Calculations on the band of the rock of SiH2 bonded to C and Si (mixed with the motion of the slab's own bonds; one mode per cell) at the reacting site after the step SiH3CH3(g) → SiH2CH3* + H* (at an adatom and the nearest rest atom (bare Si and bare Si)) on clean Si(111)-2×2 with adatoms (A_cell = 1.5 nm²) with rev-vdW-DF2 (remark: the product may have lower forms) yield a harmonic frequency ω of 429 1/cm.